DFT results

With r²SCAN+rVV10, we obtain for the reaction Si-H* + RuCp2 → Si-Ru(C5H5)* + CpH (RuCp2 = bis(cyclopentadienyl)ruthenium) on α-cristobalite SiO2(101) with 4.9 Si-H per nm² (1.63 nm² cell) (remark: this method missed its lab check on barriers) an activation barrier relative to the adsorbed state of 2.42 eV and a saddle-point energy relative to the isolated reactants of 1.94 eV.
With transition-state theory on optB88-vdW//r²SCAN+rVV10, we obtain for the reaction Ru(EtCp)2 → C14H17Ru* + H* (by C-H scission; Ru(EtCp)2 = bis(ethylcyclopentadienyl)ruthenium) at a full inhibitor layer of butanethiol (bound by BuSH → C4H9S* + ½ H2; 5.9 per nm²) on clean Cu(100) (in-plane cell area 1.01 nm², pressure of the gas 10 Pa) (remark: not checked against measurements; a surface atom is drawn up, over an unknown barrier; from a constrained structure, not a true saddle; its electronic state is in doubt; with estimated vibrations) a log10 of the probability of reaction per gas-surface collision at 250 °C of -36.1.
With rev-vdW-DF2//r²SCAN+rVV10, we obtain for the reaction O-H* + Y(MeCp)3 → O-Y(MeCp)2* + MeCpH (Y(MeCp)3 = tris(methylcyclopentadienyl)yttrium) at a full inhibitor layer of (dimethylamino)trimethylsilane (bound by SiMe3(NMe2) + H* → SiC3H9* + C2H7N; 2.5 per nm²) on amorphous HfO2 with 6.7 OH per nm² (1.19 nm² cell) (remark: not checked against measurements; a surface atom is drawn up, over an unknown barrier; one patch of a glass that a learned potential made) an adsorbed-product state energy with respect to the isolated reactants of 1.13 eV and a reaction energy including product desorption, relative to the separated reactants of 1.80 eV.
Calculations on MoCl5 adsorbed on a full inhibitor layer of (dimethylamino)trimethylsilane (bound by SiMe3(NMe2) → SiC3H9* + C2H6N*; 1.2 per nm²), less one molecule per cell, on 0.50 ML O/W(110) in the (2×1) phase (3-fold hollow sites) (in-plane cell area 1.70 nm², pressure of the gas 10 Pa) with transition-state theory on r²SCAN+rVV10 (remark: not checked against measurements; with estimated vibrations) yield a common logarithm of the fraction of sites occupied by the intact molecule at equilibrium at 400 °C, disregarding reactions of 0.0.
With transition-state theory on optB88-vdW//r²SCAN+rVV10, we obtain for RuO4 adsorbed on a full inhibitor layer of 1-hexyne (bound by BuCCH → C6H9* + ½ H2; 6.3 per nm²) on clean Ru(0001) (in-plane cell area 1.57 nm², pressure of the gas 10 Pa) (remark: not checked against measurements; its electronic state is in doubt; the adsorbed precursor is ionized, so this holds only at about one per cell; with estimated vibrations) a common logarithm of the fraction of sites occupied by the intact molecule at equilibrium at 250 °C, disregarding reactions of -3.8.
With transition-state theory on r²SCAN+rVV10, we obtain for the reaction Ru(tmm)(CO)3 → Ru(tmm)(CO)2* + CO* (Ru(tmm)(CO)3 = tricarbonyl(trimethylenemethane)ruthenium) at a full inhibitor layer of iodoethane (bound by EtI → C2H5* + I*; 1.7 per nm²), less one molecule per cell, on bare (100) face of TiN (in-plane cell area 1.78 nm², pressure of the gas 10 Pa) (remark: not checked against measurements; an unconfirmed saddle; its electronic state is in doubt; the product can fall back, so it assumes a further step that takes 1 s; with estimated vibrations) a log₁₀ of the net reaction rate per surface site (s⁻¹) at 150 °C, side reactions ignored of 3.0, a log₁₀ of the net reaction rate per surface site (s⁻¹) at 250 °C, side reactions ignored of 1.9 and a log₁₀ of the net reaction rate per surface site (s⁻¹) at 350 °C, side reactions ignored of -0.2.